We ran r²SCAN on TiIrPt2 (P4/mmm, #123) and found that its bulk modulus B_0 is 282 GPa. We ran r²SCAN on thallium tantalum selenide (I-43m, #217) and found that its calculated band gap is 2.58 eV. We ran r²SCAN on LaAlSi (I41md, #109) and found that its formation energy is -0.74 eV/atom. We ran r²SCAN on BaPbBiSbO6 (R3, #146) and found that its formation energy is -1.80 eV/atom. When BiZr31O64 (I-4m2) is calculated with r²SCAN, the formation energy is -3.63 eV/atom. When Sr5Al2Sb6 (Pbam, #55) is calculated with r2SCAN+rVV10, the mean atomic volume is 32.6 A^3/atom. When Hf4Zr2Ti2N9 (Immm) is calculated with r²SCAN, the formation energy is -1.89 eV/atom. We ran r2SCAN+rVV10 on Mg8Hg3MoTe12 (P1, #1) and found that its largest atomic magnetic moment is 2.75 μB, its magnetic polarization J is 0.00 T and its energy gain of the FM state over the most stable alternative spin configuration is -1 meV per magnetic atom. When Ta3Cr2Si3B (P63/mcm, #193) is calculated with r²SCAN, the mean atomic volume is 13.3 A^3/atom. Measurements on Ca3V2O8 (R3c) find a formation enthalpy of -3782.5 kJ/mol (298 K). We ran r2SCAN+U on calcium orthovanadate (C2/m, #12) and found that its formation energy is -3.01 eV/atom. When Li4Ta3NbO12 (R3, #146) is calculated with r²SCAN, the shear modulus G is 86 GPa and the tensile modulus is 211 GPa. When TlAgMgCdSe4 (Pc, #7) is calculated with HSE, the calculated minimum direct energy gap is 1.17 eV and the calculated E_g (with SOC) is 1.07 eV.